Crystal, Case, Theory, Remark, "Core-level Zn 2p binding-energy shift (relative to its element's mean in the defect-free film, lowest of 8 sites where that is Zn) [eV]", "Core-level Zn 2p binding-energy shift (relative to its element's mean in the defect-free film, highest of 8 sites where that is Zn) [eV]"
amorphous InGaZnO4 generated with a cooling rate of 270 K/ps, nearest metal to an H on metal at an O vacancy holding one H (charge +1), HSE06 ΔSCF on r2SCAN geometries, "not checked against measurements; a learned potential made the glass; without the cell's charged background, about 0.2 eV higher per unit of positive charge; some sites include a lasting rearrangement of the glass", -0.17, 0.91